Computed values

* Lu6TeO12 (R-3), on the lattice of Bi6TeO12: SevenNet-l3i5 (machine-learned potential) bulk modulus B_0 39 GPa
* Ca2WSeO8 (P2/c), +0.75% uniaxial strain along [100]: PET-OMAD-S+D3(BJ) (machine-learned potential) average volume per atom 12.3 Å³/atom
* intermetallic Au6In5 (C2/m), -1.5% uniaxial strain along [100]: r²SCAN density of states within about 0.4 eV of the Fermi energy 0.322 states/eV per atom, strain energy 0.903 meV/atom, σ (uniaxial, tension positive) -0.935 GPa
* ordered Sn0.125Si0.875C (R3m): PET-MAD-S 1.6 (machine-learned potential) average volume per atom 11.1 Å³/atom